Calculated properties

compound  space group  theory  result
Pd8Cu3  C2/m  DFT-r2SCAN  shortest Pd–Cu distance 2.67 Å; Pd–Pd nearest-neighbor distance 2.67 Å
Ca2Pt4AuGe3  P-4m2  DFT-r2SCAN  shortest Pt–Ge distance 2.38 Å; shortest Pt–Au distance 2.68 Å; shortest Ca–Pt distance 3.12 Å